compound & space group & method & volume [Å³ per atom] \\
\hline
Be2MgP2 & P-3m1 & r²SCAN+rVV10 & 14.2 \\
HgCsSbSe3 & Cmc2_1 & r²SCAN+rVV10 & 31.8 \\